DFT results

1. PtZrSSe$_{3}$ in Cm, atomically thin sheet, 2 layers: MS-PBEl effective mass of electrons 0.42 m0
2. SnGeSi5C in I-4: LAK effective mass of electrons 0.28 m0
3. AlCu$_{2}$BSe$_{4}$ in I-4: r2SCAN+D3(BJ) effective mass of electrons 0.16 m0
4. BeRbCl$_{3}$ in Cmc2$_{1}$: LDA effective mass of electrons 0.44 m0
5. GaInS$_{2}$ in P6$_{3}$mc, atomically thin sheet, 1 layer: r2SCAN+D4 effective mass of electrons 0.23 m0
6. Mo$_{2}$S$_{3}$Te in C2/m, atomically thin sheet, 3 layers: r2SCAN+D3(BJ)-ATM (remark: doubtful) effective mass of electrons 0.66 m0
7. Fr3K2AgSbP in R3m: r2SCAN effective mass of electrons 0.18 m0
8. Tl$_{3}$Rb$_{2}$KI$_{6}$ in C2/m: WC effective mass of electrons 0.41 m0
9. AgMgKSe$_{2}$ in P2/c: r2SCAN effective mass of electrons 0.38 m0
10. Sn$_{3}$O$_{4}$ in Pbam: r2SCAN effective mass of electrons 0.41 m0
11. Mg$_{2}$GeSiN$_{4}$ in Pmn2$_{1}$: OFR2 effective mass of electrons 0.29 m0
12. Ge2ZrF8 in C2/m, sheet, 3 layers: r2SCAN+rVV10 (remark: doubtful) effective mass of electrons 3.53 m0
13. LiCsTeBr$_{4}$Cl$_{2}$ in C2: mBEEF (remark: doubtful: the cell isn't fully relaxed) effective mass of electrons 1.57 m0
14. CaOBr in C2/m, atomically thin sheet, 3 layers: LDA (remark: doubtful) effective mass of electrons 0.94 m0
15. MgGePAs in I2$_{1}$2$_{1}$2$_{1}$: MGGAC (remark: doubtful) effective mass of electrons 0.40 m0
16. BeMgSe$_{2}$ in I-42d: MS1 effective mass of electrons 0.39 m0
17. Cs2NH5 in Cm: r2SCAN effective mass of electrons 0.94 m0
18. Ga$_{2}$InP$_{3}$ in C2/m: r2SCAN (remark: doubtful) effective mass of electrons 0.26 m0
19. Na2ZrCl6 in R-3, sheet, 1 layer: MS-PBEl (remark: doubtful) effective mass of electrons 2.88 m0
20. GaSBr in Pmn21: r2SCAN+D3(BJ) effective mass of electrons 0.36 m0
21. VGaO$_{4}$ in C2/m: optB88-vdW (remark: doubtful) effective mass of electrons 2.00 m0
22. CaSrO$_{4}$ in C2/m: PBEsol effective mass of electrons 0.72 m0
23. rhombohedral As$_{2}$Te$_{3}$, atomically thin sheet, 1 layer: HSE06+D3 effective mass of electrons 0.08 m0
24. MoTe$_{2}$ in P-6m2, atomically thin sheet, 1 layer: HISS+SOC effective mass of electrons 0.36 m0
25. CaSrAs$_{2}$P$_{4}$ in P1: OFR2 effective mass of electrons 0.35 m0
26. ScLaO$_{3}$ in P2$_{1}$/m: PBEsol effective mass of electrons 0.74 m0
27. Ge$_{3}$As$_{2}$P in C2/m, atomically thin sheet, 1 layer: r2SCAN+D3(BJ) (remark: doubtful) effective mass of electrons 0.26 m0
28. WHfBaN$_{4}$ in P2$_{1}$/m: PBEsol effective mass of electrons 0.92 m0
29. Ta2NbVO10 in P-4m2: r2SCAN (remark: doubtful) effective mass of electrons 0.74 m0
30. AgCuSc$_{2}$O$_{4}$ in C2/m: PBEsol effective mass of electrons 0.66 m0
31. In$_{2}$Ag$_{2}$Se$_{3}$S in Pc: r2SCAN effective mass of electrons 0.09 m0
32. PdLi$_{2}$Br$_{6}$ in P-31m: r2SCAN (remark: doubtful) effective mass of electrons 2.45 m0